Crystal & Symmetry & Theory & Result \\
\hline
SrZnSn$_2$O$_6$ & P$\bar{3}$1m, no. 162 & HSE & calculated band gap 4.20 eV \\
ScRh$_5$P & P4/mmm, no. 123 & r²SCAN & hyperbolic window width ΔE 0.00 eV; C*$_{ab}$ 5; CIELAB L* 80; CIELAB a* 1; CIELAB yellow-blue coordinate b* -4; lowest of the three principal plasma energies 4.37 eV \\
BaRhH$_3$ & Pm$\bar{3}$m, no. 221 & r²SCAN & decomposition energy (negative if stable) 67 meV per atom \\
KGaSi & P6$_3$/mmc, no. 194 & r²SCAN & calculated band gap 0.39 eV \\